DFT results

* AlF₄In (C2/m): r2SCAN+rVV10 shifted to the HSE06 gap Abbe number 5.6
* Bi₂OSSr₅ (P4/mmm): r2SCAN + SOC (remark: The undoped crystal's own electrons and holes change the coefficient by 10 μV/K or more up to 10¹⁸ per cm³ at 900 K, and the second set's often at heavier doping and lower temperature too. Those values hang on the gap, and on giving electrons and holes the same relaxation time. r2SCAN usually makes a gap too narrow. HSE06 gives these bands a gap of 0.90 eV) undoped Seebeck coefficient at 300 K 250 μV/K
* Fe₂PdZr₃ (P4/mmm): r2SCAN spin-wave bandwidth 393 meV, maximum magnon propagation speed 19 km s⁻¹, velocity of the slowest spin waves 12 km s⁻¹
* RbCuUS3 (Cmcm): r2SCAN N(E_F) 0.29 per eV per atom
* In₃Ir₂La₃ (P6̄2m): r2SCAN Ir quadrupolar coupling magnitude 556 MHz, Ir NQR frequency ν_NQR (highest line) 278 MHz
* Ni₆PdRh (P4/mmm): r2SCAN + SOC magnetocrystalline anisotropy K 0.55 MJ/m³, magnetocrystalline anisotropy energy 0.046 meV per magnetic atom, magnetic anisotropy field H_K 1.7 T, magnetic hardness parameter κ 1.05, upper bound on (BH)_max 124 kJ/m³
* Bi2MnTeO8 (C2/m): r2SCAN+U bismuth 6s density of states at the Fermi energy per eV per bismuth atom 0.17, bismuth 6p density of states at the Fermi energy per eV per bismuth atom 0.014, manganese 3d density of states at the Fermi energy per eV per manganese atom 0.053, tellurium 5s density of states at the Fermi energy per eV per tellurium atom 0.002, tellurium 5p density of states at the Fermi energy per eV per tellurium atom 0.013, oxygen 2p density of states at the Fermi energy per eV per oxygen atom 0.13
* GaLaOSe₂ (Pca2₁), n-type carriers: HSE06 + SOC 300 K Seebeck coefficient when doped to 1e+21 carriers per cubic centimeter -26 μV/K
* Ga₃Y₂ (Cmcm): r2SCAN net magnetic moment μ 0.00 μ_B/atom
* ZrCl₃ (zirconium trichloride) (P6₃/mcm): RPBE net magnetic moment μ 0.00 μ_B/atom
* CuF₆TcTl (P312): r2SCAN shifted to the HSE06 gap refractive index at 589 nm 1.18
* C₉H₇N₃OS (P1̄): r2SCAN+rVV10 shifted to the HSE06 gap Abbe number 7.4